Simulation summary

Task: estimate the r2SCAN-D4//ωB97X-D3(BJ) result for gaseous Ni(Me-amd)Cl (Me-amd: N,N'-dimethylacetamidinate) (remark: the singlet is spin-contaminated, so the true gap may be twice this).
Answer: energy of the singlet state with respect to the triplet state 33.7 kJ mol⁻¹